Calculated properties

compound, symmetry, method, shear modulus (Hill average) [GPa], Young's modulus (Hill average) [GPa], highest zone-centre vibration of the computed cell [cm⁻¹], energy of mixing from Ga4AlSb5 and Ga4AlAs5 in the Imm2 structure [meV/atom], Poisson's ratio (Hill average), Vickers hardness (empirical estimate) [GPa]
Ga4AlSbAs4, Cm, MACE-MPA-0 (machine-learned potential), 30.25, 77.78, 326.3, 10.58, 0.286, 4.568